DFT results

* 4H-silicon carbide, (Sc_Si–Be_Si) defect complex, 4H polytype, charge -2, spin 1/2, on the hexagonal site of Si and the quasi-cubic site of Si, about Cs symmetry, nucleus: C with 3 Si at 1.87 to 1.88 Å, 1 Be at 1.92 Å and 1 Sc at 2.79 Å, 3.2 Å from the atom with the most spin: HSE06 smallest-magnitude principal value of the ¹³C hyperfine tensor 2.18 MHz, ¹³C hyperfine tensor eigenvalue with the second-largest absolute value 2.90 MHz, largest-magnitude principal value of the ¹³C hyperfine tensor 9.31 MHz, core polarisation term of the ¹³C isotropic HFCC -2.45 MHz